Calculated properties

* NbSn3Se8 in P2/m: r2SCAN+D3(BJ) density of electronic states g(E) within roughly 0.4 eV on either side of the Fermi level 0.211 states/eV per atom